compound; system; theory; remark; result
LiF (100); ligand transfer F* + SiBr4 → Br* + SiFBr3, which hands Br to a top Li atom (originally bonded to 5 F), 1.18 nm² surface cell; r2SCAN+rVV10; -; "zero-point correction to the adsorption energy before reaction 0 eV; zero-point correction to the reaction energy (from the separated reactants to the separated products) 0.01 eV"
clean GaAs(110) surface; "etch step *GaF2 + HF(g) → *GaF2-F + H (on 1 As), where F is shared with Ga (HF splitting its H-F bond; once the site has reacted with 2 HF), 1.35 nm² surface cell"; r2SCAN+rVV10; -; "zero-point correction to the adsorption energy before reaction 0.04 eV; zero-point correction to the reaction energy (from the separated reactants to the product) -0.01 eV"
H-covered GaN(0001)-2×2 with N adatoms; "reaction SiH2Cl2(g) + H* → SiH2Cl* + HCl(g) (exchange with a surface group; the molecule's Cl atom bonds to the surface group's H atom, and the rest of the molecule stays on the surface) at a surface N adatom, 1.05 nm² cell"; r2SCAN+rVV10; -; "zero-point correction to the adsorption energy before reaction 0.01 eV; zero-point correction to the reaction energy (from the separated reactants to the separated products) -0.12 eV"
fluorinated m-HfO2(-111) with 18.3 F/nm²; ligand transfer F* + AlCl2(CH3) → Cl* + AlFCl(CH3), which hands Cl to a top Hf atom (originally bonded to 5 F and 3 O), 1.31 nm² surface cell; r2SCAN+rVV10; "the starting site has a lower form; the surface is metastable, as it has a lower form"; zero-point correction to the adsorption energy before reaction 0.05 eV